Simulation summary

Task: estimate the PET-OMAD-S+D3(BJ) (machine-learned potential) result for Zn₂CdBeS₂Te₂ in Pm, No. 6.
Answer: alloy formation enthalpy from the Pm parent compounds Cd₃BeS₂Te₂ and Zn₃BeS₂Te₂ -2.081 meV atom⁻¹